monoclinic Ge3Ti2Zr2 in No. 12 / SCAN / calculated E_g: 0.00 eV
monoclinic BaC2 in No. 15 / DFT (PBEsol) / mean atomic volume: 22.5 Å³/atom